Compound & Space group & System & Method & Remark & Result & experiment \\
\hline
Ge2Si & Cmcm & (001) surface, 16.4 Å film, hydrogen-capped & HSE06@PBE & - & E$_{vac}$ − E$_{VBM}$ 4.55 eV & - \\
W2MoSi6 & Immm & - & SevenNet-0 (machine-learned potential) & without LO-TO splitting & highest Γ-point phonon frequency 348 cm-1 & - \\
gallium(III) arsenide (GaAs) & - & beryllium-for-gallium substitution, 1 in 27 & GGA-PBE & - & a 5.744 angstrom; average nearest-neighbor distance at the 4-coordinate dopant site 2.314 angstrom; change in cell volume per atom -1.179 % & - \\
MgAl4 & P-1 & (010) surface, 14.1 Å film & PET-OMAD-S (machine-learned potential) & doubtful & surface energy per unit area 0.98 J/m^2 & - \\
Ge$_2$SbGaTe$_5$ & P3m1 & silicon-for-antimony substitution, 1 in 4 & DFT-LDA & doubtful: it includes the strain energy of another functional's geometry & substitutional energy 0.42 eV & - \\
Al$_2$PAs & Pmn2$_1$ & - & MACE-MPA-0 (machine-learned potential) & - & elastic-constant Debye temperature T$_D$ 431.9 K & - \\
antifluorite dirhodium phosphide & - & neutral vacancy on the phosphorus sublattice, 24-atom cell, Rh-rich & DFT-LDA & doubtful: it includes the strain energy of another functional's geometry & ΔE$_f$ 3.87 eV & - \\
TaWSSe$_3$ & P3m1 & bismuth-for-sulfur substitution, 1 in 4 & r2SCAN+rVV10 & - & mean density of states in a window of roughly ±0.4 eV centred on E$_F$ 0.318 states/eV per atom & - \\
orthorhombic tridymite (SiO2) & C2221 & (110) surface, 4.4 Å film & PBEsol+D3(BJ) & - & EA 2.95 eV & SiO2 (phase not stated): electron affinity = 0.9 eV \\
SrNi$_2$Ge$_2$ & I4/mmm & - & WC & - & mean density of states in a window of roughly ±0.2 eV centred on E$_F$ 0.632 states/eV per atom & - \\
PtPdTe$_2$Se$_2$ & Pm & neutral vacancy on the tellurium sublattice (next to 1 Pd and 2 Pt), 24-atom cell & GGA-PBE & - & mean density of states in a window of roughly ±0.4 eV centred on E$_F$ 0.420 states/eV per atom & - \\
SnGe$_4$ & Imm2 & - & GGA-PBEsol & - & a 4.141 angstrom; unit-cell edge length b 20.68 angstrom; cell parameter along the c axis 5.863 angstrom & - \\